{"formula": "rutile-structured TiO2 with Ti-site Hf substitution (1 in 8 f.u.)", "case": "(110) epi film, biaxial strain -2%, SG C2/m, ideal rutile axes a ≤ b", "xc": "PBEsol on r2SCAN+rVV10 geometries", "remark": "not checked against measurements; for one orientation of the dopants", "mean Born effective charge of O along a [e]": -3.02, "mean Born effective charge of O along b [e]": -3.02, "mean Born effective charge of O along c [e]": -3.66}
{"formula": "Al-doped anatase TiO2 with 2 Al substituting for Ti and 1 oxygen vacancy per 8 formula units", "case": "most stable of the configurations tested, unstressed P-1 structure, axes as in ideal anatase with a ≤ b", "xc": "PBEsol on r2SCAN+rVV10 geometries", "remark": "not checked against measurements; the anatase cell is partly reconstructed; a lower form of the anatase cell exists", "mean Born effective charge of O along a [e]": -2.50, "mean Born effective charge of O along b [e]": -2.43, "mean Born effective charge of O along c [e]": -2.46}
{"formula": "TiO2 in the rutile structure with Ti partially replaced by In and Ta (4 and 4, respectively, in 8 formula units)", "case": "lowest-energy config. found, stress = 0, SG P-421m, ideal rutile axes a ≤ b", "xc": "PBEsol on r2SCAN+rVV10 geometries", "remark": "not checked against measurements", "mean Born effective charge of O along a [e]": -2.66, "mean Born effective charge of O along b [e]": -2.66, "mean Born effective charge of O along c [e]": -2.88}
{"formula": "Al/Cl co-substituted rutile TiO2 (1 Ti-site Al and 1 O-site Cl per 16 f.u.)", "case": "minimum-energy configuration among those examined, no residual stress, sp. gr. Cm, rutile parent-cell axes (a ≤ b)", "xc": "PBEsol on r2SCAN+rVV10 geometries", "remark": "not checked against measurements; the rutile cell can't hold a distortion that may lower it", "mean Born effective charge of O along a [e]": -2.85, "mean Born effective charge of O along b [e]": -2.85, "mean Born effective charge of O along c [e]": -3.58, "mean Born effective charge of Cl along a [e]": -1.19, "mean Born effective charge of Cl along b [e]": -1.19, "mean Born effective charge of Cl along c [e]": -1.47}
{"formula": "Er-doped anatase TiO2 with 2 Er substituting for Ti and 1 oxygen vacancy per 8 formula units", "case": "lowest-energy configuration found, zero stress, space group P1, axes of the ideal anatase cell with a ≤ b", "xc": "PBEsol on r2SCAN+rVV10 geometries", "remark": "not checked against measurements; the anatase cell is probably only metastable; the anatase cell is partly reconstructed", "mean Born effective charge of O along a [e]": -2.60, "mean Born effective charge of O along b [e]": -2.47, "mean Born effective charge of O along c [e]": -2.61}
{"formula": "CaTiO3 with the perovskite structure", "case": "(001)-oriented film under -2% biaxial strain, space group Pm, pseudocubic axes with a ≤ b", "xc": "PBEsol on r2SCAN+rVV10 geometries", "remark": "not checked against measurements", "mean Born effective charge of O along a [e]": -3.12, "mean Born effective charge of O along b [e]": -3.12, "mean Born effective charge of O along c [e]": -2.89}
{"formula": "anatase-phase TiO2 with 2 Mg substituted for Ti and 2 O atoms removed in a cell of 8 formula units", "case": "lowest-energy configuration found, zero stress, space group P21, axes of the ideal anatase cell with a ≤ b", "xc": "PBEsol on r2SCAN+rVV10 geometries", "remark": "not checked against measurements; the anatase cell is probably only metastable; the anatase cell is partly reconstructed", "mean Born effective charge of O along a [e]": -2.46, "mean Born effective charge of O along b [e]": -2.49, "mean Born effective charge of O along c [e]": -2.68}
{"formula": "Pb-doped anatase TiO2 with 1 Pb substituting for Ti and 1 oxygen vacancy per 16 formula units", "case": "most stable configuration found, fully relaxed, Pm symmetry, ideal anatase axes, a ≤ b", "xc": "PBEsol on r2SCAN+rVV10 geometries", "remark": "not checked against measurements", "mean Born effective charge of O along a [e]": -3.09, "mean Born effective charge of O along b [e]": -3.23, "mean Born effective charge of O along c [e]": -2.80}
{"formula": "perovskite BaZrO3", "case": "(111) film at 0% biaxial strain, space group C2/m, pseudocubic axes a ≤ b ≤ c", "xc": "PBEsol on r2SCAN+rVV10 geometries", "remark": "not checked against measurements; its symmetry isn't settled", "mean Born effective charge of O along a [e]": -2.95, "mean Born effective charge of O along b [e]": -2.95, "mean Born effective charge of O along c [e]": -2.96}
{"formula": "BaTiO3 with the perovskite structure", "case": "pseudomorphic (001) layer, equibiaxial strain -2%, crystal symmetry P4mm, pseudocubic axis convention a ≤ b", "xc": "PBEsol on r2SCAN+rVV10 geometries", "remark": "not checked against measurements", "mean Born effective charge of O along a [e]": -3.24, "mean Born effective charge of O along b [e]": -3.24, "mean Born effective charge of O along c [e]": -2.69}
{"formula": "rutile TiO2 with 2 Lu_Ti and 1 V_O per 16-f.u. cell", "case": "lowest in energy of the arrangements tried, relaxed to σij = 0, P1 space group, indexed on the ideal rutile cell with a ≤ b", "xc": "PBEsol on r2SCAN+rVV10 geometries", "remark": "not checked against measurements; the rutile cell can't hold a distortion that may lower it", "mean Born effective charge of O along a [e]": -2.82, "mean Born effective charge of O along b [e]": -2.81, "mean Born effective charge of O along c [e]": -3.37}
{"formula": "rock-salt MgO supercell with 2 of its 16 Mg atoms replaced by Be", "case": "one special quasirandom structure, (111) film biaxially strained by +1%, space group P1, pseudocubic a ≤ b ≤ c", "xc": "PBEsol on r2SCAN+rVV10 geometries", "remark": "not checked against measurements", "mean Born effective charge of O along a [e]": -1.96, "mean Born effective charge of O along b [e]": -1.96, "mean Born effective charge of O along c [e]": -1.97}
{"formula": "perovskite SrHfO3 with 1 N and 1 F both substituting for O per 8 formula units", "case": "most stable configuration found, fully relaxed, P1 symmetry, pseudocubic a ≤ b ≤ c", "xc": "PBEsol on r2SCAN+rVV10 geometries", "remark": "not checked against measurements", "mean Born effective charge of O along a [e]": -2.79, "mean Born effective charge of O along b [e]": -2.81, "mean Born effective charge of O along c [e]": -2.58, "mean Born effective charge of N along a [e]": -1.95, "mean Born effective charge of N along b [e]": -1.97, "mean Born effective charge of N along c [e]": -5.00}
{"formula": "rock-salt MgO with 1 Be for Mg in 16 formula units", "case": "(111) film at +2% biaxial strain, space group Cm, pseudocubic axes a ≤ b ≤ c", "xc": "PBEsol on r2SCAN+rVV10 geometries", "remark": "not checked against measurements", "mean Born effective charge of O along a [e]": -1.97, "mean Born effective charge of O along b [e]": -1.98, "mean Born effective charge of O along c [e]": -1.98}
{"formula": "CaZrO3 with the perovskite structure", "case": "(111) epitaxial film at a biaxial misfit strain of -2%, P21/c phase, pseudocubic axes chosen so that a ≤ b ≤ c", "xc": "PBEsol on r2SCAN+rVV10 geometries", "remark": "not checked against measurements", "mean Born effective charge of O along a [e]": -2.69, "mean Born effective charge of O along b [e]": -2.76, "mean Born effective charge of O along c [e]": -2.76}
{"formula": "rutile TiO2 with 2 Sc for Ti and 2 F for O in 8 formula units", "case": "lowest arrangement found, stress-free, space group P1, the ideal rutile cell's axes a ≤ b", "xc": "PBEsol on r2SCAN+rVV10 geometries", "remark": "not checked against measurements", "mean Born effective charge of O along a [e]": -2.75, "mean Born effective charge of O along b [e]": -2.75, "mean Born effective charge of O along c [e]": -3.27, "mean Born effective charge of F along a [e]": -1.63, "mean Born effective charge of F along b [e]": -1.57, "mean Born effective charge of F along c [e]": -1.76}